DFT results

compound & space group & theory & result \\
\hline
Nb4OTe9I4 & C2/c & r2SCAN+rVV10 & electron effective mass along [010] 2.6 mₑ; electron effective mass perpendicular to the ab plane 3.1 mₑ; effective mass of electrons along the crystallographic a axis 9.3 mₑ \\
TaSeS & R3m & r2SCAN+rVV10 & orbital-resolved DOS at EF for Ta 5d (eV⁻¹ per Ta atom) 1.14; orbital-resolved DOS at EF for Se 4p (eV⁻¹ per Se atom) 0.12; orbital-resolved DOS at EF for S 3p (eV⁻¹ per S atom) 0.21 \\